DFT results

When rutile TiO2 with 1 Mg_Ti and 1 V_O per 12-f.u. cell (lowest arrangement found, stress-free, space group Pm, the ideal rutile cell's axes a ≤ b) is calculated with DFT (LDA) (remark: not checked against measurements; undoped rutile TiO2 comes out much too soft; includes local shifts around the defects), the mean polar displacement of Ti along a is 0.004 Å, the mean polar displacement of Ti along b is 0.004 Å and the mean polar displacement of Ti along c is 0.065 Å. We ran r²SCAN+rVV10 on rutile TiO2 with 1 Al for Ti and 1 P for Ti in 8 formula units (lowest arrangement found, stress-free, space group P1, the ideal rutile cell's axes a ≤ b) (remark: not checked against measurements; undoped rutile TiO2 comes out much too soft; includes local shifts around the defects) and found that its mean polar displacement of Ti along a is 0.036 Å, its mean polar displacement of Ti along b is 0.047 Å and its mean polar displacement of Ti along c is 0.007 Å.